| crystal | space group | case | functional | result |
|---|---|---|---|---|
| monoclinic Ge$_2$SiSe$_6$ | #15 | - | r2SCAN+rVV10 | density of states effective mass for electrons 0.80 m0; N$_C$ (300 K) 1.8e+19 per cm³; ΔE to next CB 0.20 eV; effective mass of holes 1.3 m0; density of states effective mass of holes 1.5 m0; effective density of states in the valence band at 300 K 4.6e+19 per cm³ |
| tetragonal ScHfIn$_2$ | #123 | - | r2SCAN meta-GGA | volume 22 Å^3/atom |
| orthorhombic LaPt$_4$Zn | #65 | - | r2SCAN meta-GGA | zinc 3d occupation number per atom 10; barycentre of the filled part of the Zn 3d band referenced to the Fermi energy -7.23 eV |
| Fr2Te5 | C2/m | - | r2SCAN+rVV10 | density of states effective mass for electrons 1.1 m0; N$_C$ (300 K) 2.9e+19 per cm³; ΔE to next CB 0.74 eV; effective mass of holes 0.48 m0; density of states effective mass of holes 0.54 m0; effective density of states in the valence band at 300 K 1e+19 per cm³ |
| Ca3Co4As4 | I-43m | - | r2SCAN meta-GGA | modulus of elasticity in shear 53.8 GPa; Young modulus 136 GPa; ν 0.26; crystal density 5.70 g/cm^3; modulus of hydrostatic compression 94.8 GPa; Ranganathan–Ostoja-Starzewski anisotropy index 0.07 |
| monoclinic SrNiF$_5$ | #15 | - | r2SCAN+U | average partial charge on strontium by Bader partitioning 1.75 e; average partial charge on nickel by Bader partitioning 1.77 e; average partial charge on fluorine by Bader partitioning -0.70 e |
| monoclinic Mo$_2$Ni$_5$Pt$_2$ | #12 | - | r2SCAN meta-GGA | molybdenum 4d occupation number per atom 5.3; barycentre of the filled part of the Mo 4d band referenced to the Fermi energy -3.42 eV; nickel 3d occupation number per atom 8.8; barycentre of the filled part of the Ni 3d band referenced to the Fermi energy -2.12 eV; platinum 5d occupation number per atom 8.9; barycentre of the filled part of the Pt 5d band referenced to the Fermi energy -4.29 eV |
| tetragonal ScIn$_2$Al | #123 | - | r2SCAN meta-GGA | partial DOS of Sc 3d states at E$_F$ per eV and Sc atom 0.66; partial DOS of In 5s states at E$_F$ per eV and In atom 0.097; partial DOS of In 5p states at E$_F$ per eV and In atom 0.21; partial DOS of Al 3p states at E$_F$ per eV and Al atom 0.23 |
| rhombohedral AgSiP | #160 | - | r2SCAN shifted to the HSE06 gap | ordinary refractive index at 589 nm 4.13; refractive index along the c axis at 589 nm 3.79 |
| orthorhombic YMg$_2$Rh | #63 | - | r2SCAN meta-GGA | volume 21 Å^3/atom |
| orthorhombic La$_2$Pt$_2$Ga | #65 | - | r2SCAN meta-GGA | elastic tensor component C$_{44}$ 18.0 GPa; elastic tensor component C$_{55}$ 44.5 GPa; elastic tensor component C$_{66}$ 32.3 GPa |
| RaYAgS3 | C2/m | - | r2SCAN+rVV10 shifted to the HSE06 gap | refractive index at 589 nm normal to the bc plane 2.53; refractive index along the c axis at 589 nm 2.58; refractive index along the b axis at 589 nm 2.61 |
| monoclinic TaNbIr$_2$Ge$_2$ | #6 | - | r2SCAN meta-GGA | density of states effective mass for electrons 0.35 m0; N$_C$ (300 K) 5.2e+18 per cm³; ΔE to next CB 0.06 eV; effective mass of holes 0.75 m0; density of states effective mass of holes 2.2 m0; effective density of states in the valence band at 300 K 8.1e+19 per cm³ |
| Sr3Au2In3 | Cmcm | - | r2SCAN meta-GGA | CIELAB lightness 79; CIE 1976 a* coordinate -2; b* 7; C* value in CIELAB color space 7 |
| orthorhombic Ca$_2$NiRhSn$_4$ | #38 | - | r2SCAN meta-GGA | avg. Im ε$_{inter}$ for λ from 800 to 2500 nm 24 |
| orthorhombic Tl$_4$AtBr$_3$ | #65 | - | r2SCAN+rVV10 | density of states effective mass for electrons 0.49 m0; N$_C$ (300 K) 8.5e+18 per cm³; ΔE to next CB 0.09 eV; effective mass of holes 0.38 m0; density of states effective mass of holes 0.44 m0; effective density of states in the valence band at 300 K 7.3e+18 per cm³ |
| TaZnGa2 | I-4m2 | - | r2SCAN meta-GGA | reflectance (λ = 450 nm) 46 %; reflectance (λ = 550 nm) 42 %; reflectance (λ = 633 nm) 46 %; reflectance (λ = 650 nm) 46 % |
| hexagonal V$_3$SiS$_6$ | #193 | - | r2SCAN meta-GGA | energy separation to the next valence band of the same spin 0.00 eV |
| tetragonal CaAcCr$_2$O$_8$ | #119 | - | r2SCAN+U | m$_e$* 4.70 m0 |
| BaCaMgAl | F-43m | - | r2SCAN meta-GGA | CIELAB lightness 83; CIE 1976 a* coordinate -5; b* 1; C* value in CIELAB color space 5 |
| cubic ordered Sr$_{0.5}$Ca$_{0.5}$Pt$_2$ | #216 | - | r2SCAN meta-GGA | modulus of elasticity in shear 58.7 GPa; Young modulus 154 GPa; ν 0.31; crystal density 13 g/cm^3; modulus of hydrostatic compression 139 GPa; Ranganathan–Ostoja-Starzewski anisotropy index 0.17 |
| Ti6PdGaN2 | Fm-3m | - | r2SCAN meta-GGA | absorption cross section per unit volume of a small sphere in water from 400 to 700 nm 16 μm²/μm³; absorption cross section per unit volume of a small sphere in water from 700 to 1350 nm 4.1 μm²/μm³ |
| orthorhombic Ca$_7$HfN$_6$ | #72 | - | r2SCAN meta-GGA | average partial charge on calcium by Bader partitioning 1.41 e; average partial charge on hafnium by Bader partitioning 2.10 e; average partial charge on nitrogen by Bader partitioning -2.00 e |
| monoclinic NbIr | #11 | - | r2SCAN meta-GGA | electric field gradient (EFG) V$_{zz}$ at niobium nuclei -2.12 ×10²¹ V/m²; Nb quadrupolar asymmetry parameter η$_Q$ 0.77; absolute value of eQV_zz/h at the niobium nucleus 16.4 MHz; highest zero-field quadrupole resonance frequency of the Nb nuclei 2.60 MHz |
| monoclinic Ba$_5$Bi$_5$O$_{13}$ | #5 | - | r2SCAN meta-GGA | hole band mass in a direction inclined at 7° to [001] 0.31 m0; b-axis hole mass m$_h$,b 0.74 m0; m$_h$ at 7° to the (100) plane normal 0.94 m0 |
| cubic RuRhP | #216 | recoil-free γ-ray resonance absorption by ruthenium-99 | r2SCAN meta-GGA | Ru isomer shift δ (vs. Ru metal) -0.51 mm/s; Mössbauer quadrupole coupling of ruthenium 0.00 mm/s |
| tetragonal Ba$_3$SrTi$_4$O$_{12}$ | #107 | - | r2SCAN meta-GGA | average QTAIM atomic volume of Ba 20.3 Å^3; average QTAIM atomic volume of Sr 16.0 Å^3; average QTAIM atomic volume of Ti 7.0 Å^3; average QTAIM atomic volume of O 12.5 Å^3 |
| trigonal Mn$_2$RuTe$_6$ | #162 | recoil-free γ-ray resonance absorption by ruthenium-99 | r2SCAN+rVV10 | Ru isomer shift δ (vs. Ru metal) -0.58 mm/s; Mössbauer quadrupole coupling of ruthenium 0.05 mm/s; electric field gradient (EFG) V$_{zz}$ at ruthenium nuclei 0.68 ×10²¹ V/m²; Ru quadrupolar asymmetry parameter η$_Q$ 0.00 |
| orthorhombic NiSnSb | #31 | - | r2SCAN meta-GGA | worst-axis ρ$_{0λ}$ 38.8 ×10⁻¹⁶ Ω m² |
| Rb2IrBr2Cl4 | I4/mmm | - | r2SCAN+rVV10 | E$_{form}$ -1.4 eV per atom |
| cubic V$_6$AuSn | #200 | - | r2SCAN meta-GGA | NN V–V separation 2.44 Å; closest V–Au contact distance 2.76 Å; closest V–Sn contact distance 2.78 Å |
| hexagonal LaPt$_6$Ga$_4$ | #187 | - | r2SCAN meta-GGA | DOS at the Fermi level 0.46 per eV per atom |